First-principles data

CH₂NCH on Hf/N-terminated HfN(100) by rev-vdW-DF2 (remark: the program warned about an electronic state) -> shortest bond from adsorbate C to surface Hf 2.34 Å, shortest bond from adsorbate N to surface Hf 2.28 Å, longest C-H bond length within the adsorbate 1.12 Å, longest C-N bond length within the adsorbate 1.44 Å
AlMe3 adsorbed on bare monoclinic HfO2(-111), not dissociated, surface concentration 0.76E14 cm-2 by r2SCAN+rVV10 -> shortest bond from adsorbate C to surface Hf 2.52 Å, shortest bond from adsorbate Al to surface O 1.79 Å, largest change in Al-C bond length on adsorption 0.148 Å, largest change in C-H bond length on adsorption 0.011 Å